When Zn substituting for Co in ZrIrCo4 in F-43m (1 in 16) is calculated with OFR2, the DOS within ~0.4 eV of EF is 1.141 states/eV per atom, the spin polarisation near the Fermi level is -56.47 %, the total spin magnetic moment of the cell is 22.52 μ_B and the maximum local spin moment is 1.540 μ_B.
We ran OFR2 on MgYAuCu intermetallic in F-43m and found that its DOS within ~0.4 eV of EF is 0.598 states/eV per atom.
We ran PBEsol on Co2AgCu2Al5 intermetallic in Cm (remark: doubtful: the average over energy may be far from the value at the Fermi level itself, and can even change the other way) and found that its DOS within ~0.4 eV of EF is 0.403 states/eV per atom.
We ran r2SCAN on a Ni substitutional on Rh (Ni_Rh) in WRh3 intermetallic in P6_3/mmc (sublattice concentration 1/18) and found that its DOS within ~0.4 eV of EF is 0.681 states/eV per atom.
We ran HSE06 on a Hf substitutional on vanadium (Hf_V) (site 2 of 4) in ZrNb3V8 intermetallic in P3m1 (sublattice concentration 1/24) and found that its DOS within ~0.4 eV of EF is 0.867 states/eV per atom.
We ran PBEsol on Ta3TiMo2Pt2 intermetallic in I4mm and found that its DOS within ~0.4 eV of EF is 0.757 states/eV per atom and its maximum zone-centre phonon frequency ω_max of the modelled cell is 258.8 1/cm.
We ran PBEsol on a Hf substitutional on Ti (Hf_Ti) in ZrTiGe (zirconium titanium germanide) in I4/mmm (sublattice concentration 1/10) and found that its DOS within ~0.4 eV of EF is 0.893 states/eV per atom.
We ran r2SCAN on PdNi2B in Cmcm and found that its DOS within ~0.4 eV of EF is 0.686 states/eV per atom.
We ran r2SCAN on a neutral Fe vacancy (V_Fe) (site 5 of 7) in MnFe11Pt2Pd2 intermetallic in Amm2 (32-atom simulation cell) and found that its DOS within ~0.4 eV of EF is 0.714 states/eV per atom, its spin polarisation near the Fermi level is -61.42 %, its total spin magnetic moment of the cell is 71.2 μ_B and its maximum local spin moment is 3.776 μ_B.
When neutral Sc on the Y site (Sc_Y) in Y2Sc2BBr5 in C2/m (30-atom simulation cell) is calculated with r2SCAN+rVV10, the DOS within ~0.4 eV of EF is 0.386 states/eV per atom.
When an Al substitutional on Sn (Al_Sn) (next to 6 In and 6 Sn) in In7Sn5 intermetallic in Pmm2 (20% Al substitution) is calculated with PBEsol+D3(BJ) (remark: doubtful), the DOS within ~0.4 eV of EF is 0.429 states/eV per atom.
We ran HSE12s on MnCoSb (manganese cobalt antimonide) in Fm-3m and found that its DOS within ~0.4 eV of EF is 0.383 states/eV per atom, its spin polarisation near the Fermi level is -33.14 % and its maximum local spin moment is 4.652 μ_B.
We ran r2SCAN on MnRuIrGa intermetallic in R3m and found that its DOS within ~0.4 eV of EF is 0.495 states/eV per atom and its maximum local spin moment is 3.521 μ_B.
We ran r2SCAN on MnGaSi in I4/mmm and found that its DOS within ~0.4 eV of EF is 0.517 states/eV per atom.
We ran PBEsol on a W substitutional on Nb (W_Nb) (6-fold site) in Nb2V2C3 (niobium vanadium carbide) in R3m (sublattice concentration 1/8) and found that its DOS within ~0.4 eV of EF is 0.552 states/eV per atom.
We ran PBEsol on neutral Ir on the Ca site (Ir_Ca) (8-fold site) in Ca2Ir2GaSi (calcium iridium gallium silicide) in P4mm (24-atom simulation cell) and found that its DOS within ~0.4 eV of EF is 0.399 states/eV per atom.
When B6C in R-3m is calculated with LDA, the DOS within ~0.4 eV of EF is 0.164 states/eV per atom.
We ran r2SCAN+rVV10 on PdAu3 in P63/mmc (remark: doubtful) and found that its DOS within ~0.4 eV of EF is 0.327 states/eV per atom.
We ran HSE06 on TiTaC2 (titanium tantalum carbide) in P4mm and found that its DOS within ~0.4 eV of EF is 0.220 states/eV per atom.
We ran BEEF-vdW on Ag6GaSn intermetallic in P4/mmm (remark: doubtful) and found that its DOS within ~0.4 eV of EF is 0.296 states/eV per atom.
When a Tl substitutional on Al (Tl_Al) in MnAl12 intermetallic in Im-3 (8.33% Tl substitution) is calculated with HSE06, the DOS within ~0.4 eV of EF is 0.239 states/eV per atom.
When Cd substituting for Ag (site 2 of 2) in MgAg2AsS4 in I-4 (1 in 8) is calculated with AM05, the DOS within ~0.4 eV of EF is 0.242 states/eV per atom.
We ran r2SCAN+SOC on a Pb substitutional on Ga (Pb_Ga) (4-fold site) in BaGa4 intermetallic in I4/mmm (sublattice concentration 1/20) and found that its DOS within ~0.4 eV of EF is 0.245 states/eV per atom.
When a neutral vanadium vacancy (Vac_V) (site 1 of 2) in V3W5 intermetallic in P4/mmm (32-atom simulation cell) is calculated with PBEsol, the DOS within ~0.4 eV of EF is 0.692 states/eV per atom.